Simulation summary

compound & space group & system & method & result \\
\hline
Ni₅GaP & P4/mmm & +2% biaxial strain in the (100) plane, other dimensions held & v2-sregTM & average DOS within approximately ±0.2 eV of the Fermi level 0.198 states/eV per atom \\
PbCdSTe & I-4m2 & - & r2SCAN+rVV10 & average DOS within approximately ±0.2 eV of the Fermi level 0.053 states/eV per atom \\
Ni₃Ga & Fm-3m & - & WC & average DOS within approximately ±0.2 eV of the Fermi level 0.777 states/eV per atom; mean carrier speed at the Fermi energy 3.043 10⁵ m/s \\
V₂In & Cmcm & - & PBEsol & average DOS within approximately ±0.2 eV of the Fermi level 0.970 states/eV per atom \\